{"compound": "amorphous form of InGaZnO4", "system": "O atom (neighbours Ga at 1.91 Å (which has 5 O), Zn at 2.01 Å (4 O), In at 2.17 Å (5 O), In at 2.21 Å (5 O); 2.6 Å from the defect) at an O vacancy (charge +2; the missing O was bonded to 2 In, 1 Ga and 1 Zn; nearest metals In at 2.3 Å, Zn at 2.4 Å, In at 2.5 Å, Ga at 2.8 Å and Zn at 3.3 Å), convolved with a 1 eV broadening function, energies calibrated on the observed peak of ZnO", "method": "r2SCAN with half a core hole", "remark": "such values missed their lab check; a learned potential made the glass", "O K-edge onset energy (σ = 0.25 Mb) [eV]": 532.31, "centre of gravity of the oxygen K-edge X-ray absorption spectrum over 528–548 eV [eV]": 538.73, "position of the 1st of 2 absorption peaks at the O K edge [eV]": 535.5, "energy of the 2nd of 2 peaks in the O K-edge XANES [eV]": 538.8}